At the detailed balance with unit sticking on rev-vdW-DF2 level, CH3CN on N/Ti-terminated TiN(100) (remark: this method missed its lab check on binding energies) shows a log10 of the thermal desorption rate constant k_des in s⁻¹ at 200 °C of 8.6, a log10 of the thermal desorption rate constant k_des in s⁻¹ at 300 °C of 9.7 and a log10 of the thermal desorption rate constant k_des in s⁻¹ at 400 °C of 10.4. At the detailed balance with unit sticking on RPBE//rev-vdW-DF2 level, adsorbed SiH3OC(CH3)(CHC(CH3)(O)) on Ir(211) (remark: the same calculation in rev-vdW-DF2 missed its lab check on binding energies; a lower, chelated state may have been missed; some starts fell apart, so it may be short-lived) shows a log10 of the thermal desorption rate constant k_des in s⁻¹ at 200 °C of 8.5, a log10 of the thermal desorption rate constant k_des in s⁻¹ at 300 °C of 10.4 and a log10 of the thermal desorption rate constant k_des in s⁻¹ at 400 °C of 11.6. At the detailed balance with unit sticking on rev-vdW-DF2 level, the HCN adsorbate on a Si/Ti-terminated (131) slab of C54-type TiSi2 (bulk axes a < b < c) (remark: this method missed its lab check on binding energies; the surface itself rearranges) shows a log10 of the thermal desorption rate constant k_des in s⁻¹ at 200 °C of -4.6, a log10 of the thermal desorption rate constant k_des in s⁻¹ at 300 °C of -0.8 and a log10 of the thermal desorption rate constant k_des in s⁻¹ at 400 °C of 1.8. At the detailed balance with unit sticking on r²SCAN+rVV10//rev-vdW-DF2 level, MoO2 on Si-terminated tetragonal MoSi2(112) (remark: the same calculation in rev-vdW-DF2 missed its lab check on binding energies) shows a log10 of the thermal desorption rate constant k_des in s⁻¹ at 200 °C of -49.7, a log10 of the thermal desorption rate constant k_des in s⁻¹ at 300 °C of -37.8 and a log10 of the thermal desorption rate constant k_des in s⁻¹ at 400 °C of -29.5. At the detailed balance with unit sticking on optB88-vdW//rev-vdW-DF2 level, adsorbed CH3Cl on Ni–Si-terminated NiSi(010) (lattice constants ordered b < a < c) (remark: the same calculation in rev-vdW-DF2 missed its lab check on binding energies) shows a log10 of the thermal desorption rate constant k_des in s⁻¹ at 200 °C of 11.1, a log10 of the thermal desorption rate constant k_des in s⁻¹ at 300 °C of 11.7 and a log10 of the thermal desorption rate constant k_des in s⁻¹ at 400 °C of 12.0. At the detailed balance with unit sticking on rev-vdW-DF2 level, AlCl2F on Al-terminated Al3Ta(110) (remark: this method missed its lab check on binding energies) shows a log10 of the thermal desorption rate constant k_des in s⁻¹ at 200 °C of -7.6, a log10 of the thermal desorption rate constant k_des in s⁻¹ at 300 °C of -3.3 and a log10 of the thermal desorption rate constant k_des in s⁻¹ at 400 °C of -0.3. According to detailed balance with unit sticking on RPBE//rev-vdW-DF2, MoO2F adsorbed on Mo(110) (remark: the same calculation in rev-vdW-DF2 missed its lab check on binding energies) has a log10 of the thermal desorption rate constant k_des in s⁻¹ at 200 °C of -21.9, a log10 of the thermal desorption rate constant k_des in s⁻¹ at 300 °C of -14.9 and a log10 of the thermal desorption rate constant k_des in s⁻¹ at 400 °C of -10.1. At the detailed balance with unit sticking on rev-vdW-DF2 level, SiO adsorbed on Al-terminated γ-TiAl(110) (remark: this method missed its lab check on binding energies; some starts fell apart, so it may be short-lived) shows a log10 of the thermal desorption rate constant k_des in s⁻¹ at 200 °C of -15.1, a log10 of the thermal desorption rate constant k_des in s⁻¹ at 300 °C of -9.6 and a log10 of the thermal desorption rate constant k_des in s⁻¹ at 400 °C of -5.7. According to detailed balance with unit sticking on r²SCAN+rVV10//rev-vdW-DF2, cyclic C(CH2CH3)CH2CH2CHCHCH adsorbed on the Ru(10-11) surface (remark: the same calculation in rev-vdW-DF2 missed its lab check on binding energies) has a log10 of the thermal desorption rate constant k_des in s⁻¹ at 200 °C of -16.8, a log10 of the thermal desorption rate constant k_des in s⁻¹ at 300 °C of -10.6 and a log10 of the thermal desorption rate constant k_des in s⁻¹ at 400 °C of -6.3. At the detailed balance with unit sticking on rev-vdW-DF2 level, CH3NCCH2 adsorbed on Al-terminated RuAl(100) (remark: this method missed its lab check on binding energies) shows a log10 of the thermal desorption rate constant k_des in s⁻¹ at 200 °C of -7.0, a log10 of the thermal desorption rate constant k_des in s⁻¹ at 300 °C of -2.5 and a log10 of the thermal desorption rate constant k_des in s⁻¹ at 400 °C of 0.6. At the detailed balance with unit sticking on r²SCAN+rVV10//rev-vdW-DF2 level, SiFI3 on Si-terminated NbSi2(10-12) (remark: the same calculation in rev-vdW-DF2 missed its lab check on binding energies) shows a log10 of the thermal desorption rate constant k_des in s⁻¹ at 200 °C of 10.1, a log10 of the thermal desorption rate constant k_des in s⁻¹ at 300 °C of 11.3 and a log10 of the thermal desorption rate constant k_des in s⁻¹ at 400 °C of 12.1. At the detailed balance with unit sticking on optB88-vdW//rev-vdW-DF2 level, cyclo[CH2CH2CH2CH2CH2CH2]* on Si-terminated TiSi(210) (b < c < a setting) (remark: the same calculation in rev-vdW-DF2 missed its lab check on binding energies) shows a log10 of the thermal desorption rate constant k_des in s⁻¹ at 200 °C of 8.8, a log10 of the thermal desorption rate constant k_des in s⁻¹ at 300 °C of 10.0 and a log10 of the thermal desorption rate constant k_des in s⁻¹ at 400 °C of 10.7. At the detailed balance with unit sticking on rev-vdW-DF2 level, SiO(ads) on W(110) (remark: this method missed its lab check on binding energies) shows a log10 of the thermal desorption rate constant k_des in s⁻¹ at 200 °C of -19.3, a log10 of the thermal desorption rate constant k_des in s⁻¹ at 300 °C of -13.1 and a log10 of the thermal desorption rate constant k_des in s⁻¹ at 400 °C of -8.8. According to detailed balance with unit sticking on r²SCAN+rVV10//rev-vdW-DF2, C2H4(ads) on Cu(111) (remark: the same calculation in rev-vdW-DF2 missed its lab check on binding energies) has a log10 of the thermal desorption rate constant k_des in s⁻¹ at 200 °C of 9.1, a log10 of the thermal desorption rate constant k_des in s⁻¹ at 300 °C of 10.2 and a log10 of the thermal desorption rate constant k_des in s⁻¹ at 400 °C of 10.9. According to detailed balance with unit sticking on rev-vdW-DF2, CH3I on Al/Co-terminated CoAl(110) (remark: this method missed its lab check on binding energies) has a log10 of the thermal desorption rate constant k_des in s⁻¹ at 200 °C of 5.1, a log10 of the thermal desorption rate constant k_des in s⁻¹ at 300 °C of 6.8 and a log10 of the thermal desorption rate constant k_des in s⁻¹ at 400 °C of 8.0. At the detailed balance with unit sticking on optB88-vdW//rev-vdW-DF2 level, AlF3 on Al/Rh-terminated RhAl(110) (remark: the same calculation in rev-vdW-DF2 missed its lab check on binding energies) shows a log10 of the thermal desorption rate constant k_des in s⁻¹ at 200 °C of -4.8, a log10 of the thermal desorption rate constant k_des in s⁻¹ at 300 °C of -1.1 and a log10 of the thermal desorption rate constant k_des in s⁻¹ at 400 °C of 1.5. According to detailed balance with unit sticking on optB88-vdW//rev-vdW-DF2, iPr-dad adsorbed on Co/Si-terminated CoSi2(110) (iPr-dad: 1,4-diisopropyl-1,4-diazabutadiene) (remark: the same calculation in rev-vdW-DF2 missed its lab check on binding energies) has a log10 of the thermal desorption rate constant k_des in s⁻¹ at 200 °C of -8.0, a log10 of the thermal desorption rate constant k_des in s⁻¹ at 300 °C of -3.1 and a log10 of the thermal desorption rate constant k_des in s⁻¹ at 400 °C of 0.3. According to detailed balance with unit sticking on r²SCAN+rVV10//rev-vdW-DF2, PH3(ads) on Rh(211) (remark: the same calculation in rev-vdW-DF2 missed its lab check on binding energies; the slab's lower magnetic state isn't used) has a log10 of the thermal desorption rate constant k_des in s⁻¹ at 200 °C of -4.4, a log10 of the thermal desorption rate constant k_des in s⁻¹ at 300 °C of -1.0 and a log10 of the thermal desorption rate constant k_des in s⁻¹ at 400 °C of 1.4. According to detailed balance with unit sticking on r²SCAN+rVV10//rev-vdW-DF2, CH3C(CH2)NH2 on Al/Ni-terminated NiAl(110) (remark: the same calculation in rev-vdW-DF2 missed its lab check on binding energies) has a log10 of the thermal desorption rate constant k_des in s⁻¹ at 200 °C of 6.9, a log10 of the thermal desorption rate constant k_des in s⁻¹ at 300 °C of 8.6 and a log10 of the thermal desorption rate constant k_des in s⁻¹ at 400 °C of 9.7. At the detailed balance with unit sticking on rev-vdW-DF2 level, SiH3CH2CHCH2 on Si-terminated RhSi(011) in the MnP structure, indexed with b < a < c (remark: this method missed its lab check on binding energies) shows a log10 of the thermal desorption rate constant k_des in s⁻¹ at 200 °C of 7.9, a log10 of the thermal desorption rate constant k_des in s⁻¹ at 300 °C of 9.8 and a log10 of the thermal desorption rate constant k_des in s⁻¹ at 400 °C of 11.0. According to detailed balance with unit sticking on r²SCAN+rVV10//rev-vdW-DF2, IrF6 on Al/Ir-terminated IrAl(110) (remark: the same calculation in rev-vdW-DF2 missed its lab check on binding energies; the surface itself rearranges; some starts fell apart, so it may be short-lived) has a log10 of the thermal desorption rate constant k_des in s⁻¹ at 200 °C of -31.0, a log10 of the thermal desorption rate constant k_des in s⁻¹ at 300 °C of -22.7 and a log10 of the thermal desorption rate constant k_des in s⁻¹ at 400 °C of -16.9. At the detailed balance with unit sticking on optB88-vdW//rev-vdW-DF2 level, Al(CH3CH(CH2)CH3)I2 adsorbed on Al-terminated θ-CuAl2(001) (remark: the same calculation in rev-vdW-DF2 missed its lab check on binding energies) shows a log10 of the thermal desorption rate constant k_des in s⁻¹ at 200 °C of -5.0, a log10 of the thermal desorption rate constant k_des in s⁻¹ at 300 °C of -1.0 and a log10 of the thermal desorption rate constant k_des in s⁻¹ at 400 °C of 1.8. According to detailed balance with unit sticking on r²SCAN+rVV10//rev-vdW-DF2, HF adsorbed on Co(0001) (remark: the same calculation in rev-vdW-DF2 missed its lab check on binding energies) has a log10 of the thermal desorption rate constant k_des in s⁻¹ at 200 °C of 11.5, a log10 of the thermal desorption rate constant k_des in s⁻¹ at 300 °C of 11.7 and a log10 of the thermal desorption rate constant k_des in s⁻¹ at 400 °C of 11.9. According to detailed balance with unit sticking on rev-vdW-DF2, I* on Si-terminated Mo3Si(110) (* = surface-bound atom) (remark: this method missed its lab check on binding energies) has a log10 of the thermal desorption rate constant k_des in s⁻¹ at 200 °C of -13.0, a log10 of the thermal desorption rate constant k_des in s⁻¹ at 300 °C of -8.3 and a log10 of the thermal desorption rate constant k_des in s⁻¹ at 400 °C of -5.0. At the detailed balance with unit sticking on optB88-vdW//rev-vdW-DF2 level, cyclo[CH2CH2CH2CH2CH2CH2CH2CH2] adsorbate on the Si-terminated IrSi(011) facet (axes b < a < c) (remark: the same calculation in rev-vdW-DF2 missed its lab check on binding energies) shows a log10 of the thermal desorption rate constant k_des in s⁻¹ at 200 °C of 8.6, a log10 of the thermal desorption rate constant k_des in s⁻¹ at 300 °C of 9.9 and a log10 of the thermal desorption rate constant k_des in s⁻¹ at 400 °C of 10.8. At the detailed balance with unit sticking on optB88-vdW//rev-vdW-DF2 level, CH2NH on Si-terminated tetragonal WSi2(112) (remark: the same calculation in rev-vdW-DF2 missed its lab check on binding energies) shows a log10 of the thermal desorption rate constant k_des in s⁻¹ at 200 °C of -1.2, a log10 of the thermal desorption rate constant k_des in s⁻¹ at 300 °C of 2.0 and a log10 of the thermal desorption rate constant k_des in s⁻¹ at 400 °C of 4.3.